A neutral vacant O site (Va_{O}) in SnB₂TiO₆ (R3̄, rhombohedral) (40-site supercell, all Δμ = 0 relative to the elemental phases) was studied in MACE-MPA-0 (machine-learned potential), where its formation energy equals 5.7 eV. The (100) surface of La₄RuIr (Cmmm, orthorhombic) (9.4 Å thick) was studied in DFT (r2SCAN), where its electron work function equals 2.6 eV. Within DFT-PBEsol, NbOI₃ (C2, monoclinic) is found to have a calculated largest gap near EF of 0.684 eV and a calculated ε(lowest unoccupied) − ε(highest occupied) of 0.684 eV. A neutral Ir vacancy (site 3 of 5) in ScHf3Ir12 (P4/mmm) (32-atom cell, from the pure elements) was studied in MACE-MPA-0 (machine-learned potential), where its formation energy equals 2.6 eV. ScPt₂Si (Cmcm, orthorhombic) was studied in DFT (LDA), where its DOS near EF (about ±0.2 eV) equals 0.294 states/eV per atom. Within DFT-PBEsol, the (0001) surface of Mn₂Ga₂Si (P3̄m1, trigonal) (10.0 Å thick) is found to have a γ_surf of 1.8 J/m^2. A P atom occupying a Se lattice site (P_{Se}) in W₂SeTe₃ (P3̄m1, trigonal) (substitution level 1/8) was studied in DFT (r2SCAN) (remark: doubtful: the moment doesn't fit the electron count, so bands are partly filled on this k-mesh), where its total spin moment per cell equals 0.556 μ_B and its highest spin magnetic moment among all atomic sites equals 0.112 μ_B. Within DFT (r2SCAN), neutral interstitial N (Nᵢ) in Sc₃GeN₂ (P6₃/mmc, hexagonal) (36-site supercell, all Δμ = 0 relative to the elemental phases) is found to have a formation energy of -0.1 eV. Within PET-OMat-S (machine-learned potential), Rb₄Mg₄Bi₃As (I4mm, tetragonal) is found to have a bulk modulus of 17 GPa. HfNi₄P₂ (P4₂/mnm, tetragonal) was studied in hybrid DFT (HSE06), where its DOS near EF (about ±0.4 eV) equals 0.470 states/eV per atom. Within HISS, a Pt atom occupying a Pd lattice site (Pt_{Pd}) in CaPdRuGe₂ (I4̄m2, tetragonal) (substitution level 1/5) is found to have a DOS near EF (about ±0.4 eV) of 0.235 states/eV per atom. Within hybrid DFT (HSE06), a neutral S-on-Si antisite in a sheet of SiS (48-atom cell) is found to have a calculated largest gap near EF of 0.910 eV and a calculated ε(lowest unoccupied) − ε(highest occupied) of 0.000 eV. Within DFT (LDA), the (010) surface of C54 TiGe₂ (4.3 Å thick) is found to have a DOS near EF (about ±0.2 eV) of 0.720 states/eV per atom. In9Sn2Bi (P4/mmm) was studied in DFT (r2SCAN), where its DOS near EF (about ±0.4 eV) equals 0.486 states/eV per atom. BeZn₂S₃ (Imm2, orthorhombic) was studied in DFT (LDA) (remark: doubtful: it includes the strain energy of another functional's geometry), where its E_f equals -1.0 eV atom⁻¹. CrB-type HfAl was studied in vdW-DF-cx, where its DOS near EF (about ±0.2 eV) equals 0.587 states/eV per atom and its average Fermi velocity equals 4.610 10⁵ m/s. Zr₂MoWSi₂ (C2/m, monoclinic) was studied in PET-MAD-S 1.6 (machine-learned potential), where its energy of mixing ΔE_mix (reference states: ZrMoSi and ZrWSi, both in space group I4/mmm) equals 5.852 meV/atom. Ir4CuNi3 (Fmm2) was studied in TM, where its calculated band gap equals 0.0 eV. Within r2SCAN+D3(BJ)-ATM, the (110) surface of NbRhAl₂ (P4/mmm, tetragonal) (8.3 Å thick) is found to have an electron work function of 4.4 eV. Within r2SCAN+rVV10, a Co atom occupying a Pt lattice site (Co_{Pt}) in PtN₂O₂ (R3̄m, rhombohedral) (substitution level 1/7) is found to have a lattice constant a of 3.121 angstrom, a c-axis lattice parameter of 23.73 angstrom, a mean dopant-site bond length (CN = 6) of 2.014 angstrom and a relative change in volume per atom of -0.309 %. Within MACE-MPA-0 (machine-learned potential), Sn₃Ge₃Si₂C₄ (P1, triclinic) (remark: doubtful: it relaxed to a cell whose proportions differ from the given one's by over 8%) is found to have an E_f of 0.5 eV atom⁻¹. CaYO₂Cl (C2/m, monoclinic) was studied in DFT (r2SCAN) (remark: doubtful), where its directionally averaged hole effective mass (harmonic mean) equals 1.818 mₑ. A neutral vacant Rh site (Va_{Rh}) in Ba₃Rh₂BiO₉ (P3̄m1, trigonal) (30-atom supercell) was studied in DFT (LDA) (remark: doubtful: the moment doesn't fit the electron count, so bands are partly filled on this k-mesh), where its total spin moment per cell equals 6.502 μ_B and its highest spin magnetic moment among all atomic sites equals 1.274 μ_B. An I atom occupying a Te lattice site (I_{Te}) (site 1 of 4) in AuGaTe₂ (P1, triclinic) (substitution level 1/12) was studied in MACE-MPA-0+D3(BJ) (machine-learned potential), where its energy of substitution equals -0.7 eV.